Computed values

[HSE06 hybrid DFT] RaSrMgWO6 (F-43m): calculated energy gap = 4.3 eV
[HSE06 hybrid DFT] C10H4Br4N2 (P-1): calculated energy gap = 4.5 eV
[HSE06 hybrid DFT] Rb2MnInBr6 (Fm-3m): calculated energy gap = 0.0 eV
[r2SCAN meta-GGA] Sr2IrAuAl4 (Amm2): calculated energy gap = 0.0 eV
[HSE06 hybrid DFT] C8H6O5Zn (Pca2_1): calculated energy gap = 4.7 eV
[HSE06 hybrid DFT] CdSn2O2IBr (Cm): calculated energy gap = 2.4 eV
[HSE06 hybrid DFT] K2Li2ThTe4 (C2/m): calculated energy gap = 2.0 eV
[HSE06 hybrid DFT] MoSBr (F-43m): calculated energy gap = 1.8 eV
[HSE06 hybrid DFT] RaPdCl5 (Immm): calculated energy gap = 1.4 eV
[r2SCAN meta-GGA] HfTi2Ni3PdAs4 (Pm): calculated energy gap = 0.0 eV
[r2SCAN meta-GGA] LaMgZn2 (Fm-3m): calculated energy gap = 0.0 eV; vs experiment: LaMgZn2 (phase not stated): band gap 0 eV (a metal, no gap)
[HSE06 hybrid DFT] RbNpVBr6 (P-31c): calculated energy gap = 3.7 eV
[HSE06 hybrid DFT] RbCu4Br7 (Pmn2_1): calculated energy gap = 0.1 eV
[HSE06 hybrid DFT] LiCa2AcSe4 (P2/m): calculated energy gap = 2.3 eV
[r2SCAN meta-GGA] La2Ni5Zn5 (Pmmm): calculated energy gap = 0.0 eV
[r2SCAN+U] CsPu2F8 (C2/m): calculated energy gap = 0.0 eV
[r2SCAN meta-GGA] Ba3Zn3Al (Cmcm): calculated energy gap = 0.0 eV
[r2SCAN meta-GGA] GdFeSi (P4/nmm): calculated energy gap = 0.0 eV
[HSE06 hybrid DFT] Zn2BrCl3 (Pmm2): calculated energy gap = 4.4 eV
[HSE06 hybrid DFT] CaMg2Ag2Sn2 (R-3m): calculated energy gap = 0.0 eV
[HSE06 hybrid DFT] Ba3TaN3Cl2 (P6_3cm): calculated energy gap = 3.0 eV
[r2SCAN meta-GGA] NiAu2Sn2 (I41/amd): calculated energy gap = 0.0 eV
[HSE06 hybrid DFT] Mg2ZnMoN4 (I-42m): calculated energy gap = 2.8 eV
[HSE06 hybrid DFT] K17Fe5O16 (Cm): calculated energy gap = 3.4 eV